Computed values

HfZrTiS₄Se₂ (Cm) was studied in HSE06+D3, where its energy of mixing from Hf2TiS4Se2 and Zr2TiS4Se2 in the Cm structure equals -0.652 meV/atom.